Calculated properties

When GaAl₃PNAs₂ (Cm) is calculated with BLYP (remark: doubtful: it includes the strain energy of another functional's geometry), the GaAl₃N₂As₂–GaAl₃P₂As₂ mixing energy (Cmm2 endmembers as reference) is 28.44 meV per atom.
We ran r²SCAN on YMoN₃ (Ama2) and found that its average volume per atom is 14.6 Å³ per atom.
We ran PBEsol on InGa2AsSb2 (P3m1) (-1.5% biaxial strain in the (10-10) plane) (remark: without LO-TO splitting) and found that its highest-frequency Γ mode without LO–TO splitting is 223 cm-1.
When SrGeCl₆ (Fm3̄m) is calculated with r²SCAN, the average volume per atom is 34.7 Å³ per atom.
We ran AM05+U on PbZn₃S₄ (P4̄3m) and found that its average volume per atom is 22.4 Å³ per atom.
We ran HSE06 on Ti₂Mo (Cmcm) and found that its calculated energy band gap is 0.00 eV.
We ran PBEsol on Ag₅AlF₈ (C2/m) and found that its electron band mass is 0.52 m0.
When ScZnAlO₄ (R3m) is calculated with PBEsol, the elastic constant C33 is 304.3 GPa, the elastic constant C44 is 61.96 GPa, the isotropic Poisson ratio (VRH) is 0.333, the longitudinal wave speed cL in a polycrystal is 7.945 km/s, the transverse wave speed cT in a polycrystalline solid is 3.975 km/s and the Debye characteristic temperature from elastic data is 601.2 K.
We ran LDA on Rb₂K₂Au₄SeS₃ (Imm2) and found that its electron band mass is 0.40 m0.
We ran HSE06 on MgGa2S3Se (P1) and found that its lowest zone-center optical phonon frequency (negative if imaginary) is 98.10 cm-1.
We ran r²SCAN+D3(BJ)-ATM+SOC on ThSi2-type yttrium disilicide (uniaxially strained by +3% along [100]) and found that its calculated energy band gap is 0.00 eV. In experiments on unstrained YSi2 (phase not stated), the band gap is 0 eV (metallic, no gap).
When Sn4TiS4Se6 (P3m1) is calculated with MGGAC (remark: doubtful), the electron band mass is 0.53 m0.
When NaSrBi (F-43m) is calculated with PBEsol, the K0 is 24 GPa.
We ran r²SCAN on Al₂GaB₂P₅ (Cm) (uniaxially strained by +1.5% along [010]) and found that its E_strain is 2.106 meV per atom and its uniaxial normal stress (compression negative) is 2.655 GPa.
When strontium zirconium trioxide (Pnma) (under biaxial strain of -1% in the (001) plane) is calculated with rigid-ion Morse (force field), the E_strain is 2.619 meV per atom and the half-trace of the in-plane stress tensor (compression negative) is -3.026 GPa.
We ran r²SCAN+D3(BJ)-ATM on TiCu₂Al (P6₃/mmc) and found that its DOS near EF (about ±0.2 eV) is 0.396 states/eV per atom.
We ran PBEsol on MgHgS₂ (P3m1) (uniaxially strained by +2.25% along [11̄00]) (remark: without LO-TO splitting) and found that its highest-frequency Γ mode without LO–TO splitting is 348 cm-1.
When Zr5ScC3 (Cm) is calculated with PET-OMat-S (machine-learned potential), the enthalpy of formation is -0.63 eV atom⁻¹.
We ran r²SCAN on Ca₃SnTe₄ (I4̄2m) and found that its average volume per atom is 44.7 Å³ per atom.
When AuIrS₂ (R3̄m) (uniaxially strained by +1% along [0001]) is calculated with PBEsol, the E_strain is 1.432 meV per atom and the uniaxial normal stress (compression negative) is 2.453 GPa.
We ran r²SCAN on MgZn₅S₆ (Pmm2) and found that its hole conductivity effective mass (directional harmonic mean) is 0.452 m0.
When V₄NiGaC₂ (P6̄m2) is calculated with r²SCAN+rVV10, the DOS near EF (about ±0.2 eV) is 0.569 states/eV per atom.
We ran PBEsol+D3 on Ba₂AgAs (Fm3̄m) and found that its lowest zone-center optical phonon frequency (negative if imaginary) is 78.59 cm-1.
When Te₂O₃F₂ (P1̄) (under biaxial strain of +1% in the (001) plane) is calculated with HSE06+D3(BJ), the calculated minimum vertical band gap is 4.905 eV, the E_strain is 0.636 meV per atom and the half-trace of the in-plane stress tensor (compression negative) is 0.682 GPa.
We ran r²SCAN on CrTiSi₃C₅ (P3m1) (under biaxial strain of -0.5% in the (0001) plane) (remark: without LO-TO splitting) and found that its highest-frequency Γ mode without LO–TO splitting is 835 cm-1.
When TiAlSb (P4/nmm) (lattice fixed to that of TiGaSb) is calculated with PBEsol, the ρ0 × λ (∥ c) is 15.23 10⁻¹⁶ Ω m².
We ran HSEsol on SrNiZnAl₂ (I4mm) and found that its average volume per atom is 19.0 Å³ per atom.
We ran r²SCAN on CaPb₃F₈ (Pm3̄m) and found that its average volume per atom is 16.3 Å³ per atom.
We ran DD-r²SCANH on magnesium dicarbide (C2/m) and found that its calculated minimum vertical band gap is 5.379 eV.
We ran r²SCAN on ScPd₅Al₄ (P4/mmm) and found that its DOS near EF (about ±0.2 eV) is 0.396 states/eV per atom.
When CsRb₂MgI₅ (Immm) is calculated with r²SCAN+D3(BJ)-ATM (remark: doubtful), the hole conductivity effective mass (directional harmonic mean) is 1.382 m0.
We ran r²SCAN on HfTaNbC3 (Imm2) (-0.5% uniaxial strain along [100]) and found that its largest Ta–ligand distance in the first coordination shell is 2.264 angstrom and its mean lateral strain ε_lat is 0.108 %.